Computed values

francium nickel fluoride (Fr₂NiF₆) (Fm-3m), (001) biaxial strain, ε = -0.75%; DSH; computed band gap 8.14 eV
LaAg₄In intermetallic (Cmmm); PET-OMat-S (machine-learned potential); formation energy -0.24 eV atom⁻¹
C₁₂H₁₆NiO₂Se₈ (P-1); HSE06+D3(BJ) (remark: doubtful: it relaxed to a cell whose proportions differ from the given one's by over 8%); volume 13.0 Å³ per atom
Mg2ZnCdSeTe3 (Pm); r²SCANh; computed band gap 2.51 eV